{"compound": "BaAgZn₂", "space_group": "Cmcm, orthorhombic", "method": "DFT (r2SCAN)", "imaginary part of the interband dielectric function at 3 eV": 9.7, "imaginary part of the interband dielectric function at 5 eV": 2.3}
{"compound": "CaAuF₆", "space_group": "P1̄, triclinic", "method": "DFT (r2SCAN)", "volume [Å3/atom]": 14.1}
{"compound": "LiHfCoSn", "space_group": "F4̄3m, cubic", "method": "DFT (r2SCAN)", "energy separation ΔE to the next valence band [eV]": 0.00}
{"compound": "Sc₂Ti₂Sn₂O", "space_group": "I4/mmm, tetragonal", "method": "DFT (r2SCAN)", "average Bader charge of Sc [e]": 1.48, "average Bader charge of Ti [e]": 1.12, "average Bader charge of Sn [e]": -1.84, "average Bader charge of O [e]": -1.52}
{"compound": "ScPdSi", "space_group": "Pnma", "method": "DFT (r2SCAN)", "E_form [eV per atom]": -1.01}
{"compound": "AgPd₄Se₈", "space_group": "F4̄3m, cubic", "method": "DFT (r2SCAN)", "unscreened Drude plasma frequency ħω_p [eV]": 2.43, "energy of the lowest-lying plasmon [eV]": 18.20, "α_s (opaque sample) [%]": 50, "daylight transmittance of a 10 nm film [%]": 25, "mean ε2 over 800–2500 nm (interband only, no Drude term)": 15}
{"compound": "Sr₂ZrGeO₆", "space_group": "Fm3̄m, cubic", "method": "GW (G₀W₀@r²SCAN)", "computed minimum direct energy gap [eV]": 6.62, "Z(VBM)": 0.78, "quasiparticle weight at the conduction band minimum": 0.82, "computed electronic band gap E_g with SOC included [eV]": 6.59, "computed direct gap E_g,dir with spin-orbit coupling included [eV]": 6.59}
{"compound": "MgCdPu2O8", "space_group": "Cmmm", "method": "DFT (r2SCAN)", "computed minimum direct energy gap [eV]": 0.67, "computed electronic band gap E_g with SOC included [eV]": 0.60}
{"compound": "ScNi₄Au", "space_group": "F4̄3m, cubic", "method": "DFT (r2SCAN)", "partial DOS of Sc 3d states at E_F per eV and Sc atom": 0.50, "partial DOS of Ni 3d states at E_F per eV and Ni atom": 0.97, "partial DOS of Au 5d states at E_F per eV and Au atom": 0.096}
{"compound": "Tl₂UPuSe₄", "space_group": "P2/m, monoclinic", "method": "r²SCAN+rVV10", "E_form [eV per atom]": -1.30}
{"compound": "CaLaMg₂Ni", "space_group": "P4/mmm, tetragonal", "method": "DFT (r2SCAN)", "electric field gradient V_zz at Ni [×10²¹ V/m²]": 15.3, "η of the EFG at Ni": 0.00, "magnitude of e²qQ/h at the Ni site [MHz]": 59.8, "position of the highest-frequency peak in the nickel NQR spectrum [MHz]": 29.9}
{"compound": "arsenic pentaselenide", "space_group": "Fdd2, orthorhombic", "method": "r²SCAN+rVV10", "electron band mass [m0]": 1.00}